| Formula | Space group | System | Method | Volume [Å3/atom] |
|---|---|---|---|---|
| Zr₃CN | R-3 | ε_[0001] = -0.8%, uniaxial | DFT-r2SCAN | 14.9 |